Computed values

cubic ZrPd2Zn (Fm-3m)
functional: r2SCAN
net spin moment: 0.00 μB per atom

tetragonal V2O5 (I4_1)
functional: PBE
net spin moment: 0.00 μB per atom